DFT results

Boltzmann equation in r2SCAN+rVV10 run on MgCdZn2S4 (I-42m) finished: share of the lattice thermal conductivity that is tunnelling between modes at 300 K by the Boltzmann equation in r2SCAN = 1.09 %, ratio of the lattice thermal conductivity in r2SCAN with dispersion forces at 300 K in the best direction to that in the worst = 1.17, lattice thermal conductivity in r2SCAN with dispersion forces at 300 K in the worst direction = 9.64 W/(m K), mean width of the phonons, as a share of their frequency, in r2SCAN with dispersion forces at 300 K = 1.3 %, mean lattice thermal conductivity at 300 K by the Boltzmann equation in r2SCAN = 10.74 W/(m K)
phonons at Γ and the response to a field (r2SCAN+rVV10) run on chalcopyrite copper gallium sulfide (I-42d, no. 122) finished: static permittivity, as AMSET was given it = 9.6, polar phonon's effective energy = 41 meV
r2SCAN run on Pd₃Pr₂Ge₅ (Ibam, no. 72) finished: plasma energy in r2SCAN = 3.20 eV, resistivity at 300 K of a square wire 8 nm wide in r2SCAN = 57.1 μΩ cm, phonon-limited resistivity at 77 K by Ziman's formula in r2SCAN = 8.79 μΩ cm, Drude lifetime of the electrons at 300 K = 10.0 fs, rise of the phonon-limited resistivity with temperature at 300 K in r2SCAN = 0.352 % per K, ratio of the highest to the lowest resistivity by direction in r2SCAN = 2.15
HSE06 run on RhLaSbO₆ (P312, no. 149) finished: calculated band gap = 1.7 eV
AMSET without the carriers' screening of phonons (r2SCAN's bands fitted to HSE06's, with spin-orbit coupling) run on ZnMg₂Te₃ (Cc, no. 9) finished: mobility of holes at 900 K by AMSET = 8 cm²/(V s), peak power factor with holes at 900 K by AMSET = 10.4 μW/(cm K²), Seebeck coefficient with 10¹⁹ holes per cm³ at 900 K by AMSET = 468 μV/K, peak figure of merit with holes at 900 K for an assumed lattice = 0.67, mobility of holes at 900 K by AMSET along the second-best axis = 8 cm²/(V s), rate at which polar phonons scatter holes in the pure crystal at 900 K = 237.0 per ps
PBEsol run on TaTiN (P3m1, no. 156) finished: shear modulus = 130 GPa, Young's modulus = 332 GPa
r2SCAN run on Zn₂MgN₂ (P-3m1, no. 164) (remark: without LO-TO splitting) finished: highest zone-center phonon frequency = 449 cm⁻¹
HSE06 run on ZnCdCa₁₄O₁₆ (P4/mmm, no. 123) finished: volume = 13 Å³ per atom